Simulation summary

When Ta4Co2N (Fd-3m, No. 227) is calculated with r²SCAN, with independent particles, the imaginary part of the film's refractive index at 193 nm is 2.34, the real part of the film's complex refractive index at 193 nm is 1.75 and the layer thickness d (OD = 3, λ = 193 nm) is 46 nm.